Task: estimate the r2SCAN meta-GGA result for BaPtIn3 (P4/nmm).
Answer: imaginary part of the interband dielectric function at 3 eV 13 and imaginary part of the interband dielectric function at 5 eV 4.2